Calculated properties

Crystal & Theory & Remark & Point-defect segregation energy from bulk NiSi (negative if exothermic) [eV] \\
\hline
diffusion of the Ni self-interstitial along the (101) twin boundary in MnP-type NiSi & DFT (PBEsol) & not checked against measurements & -1.53 \\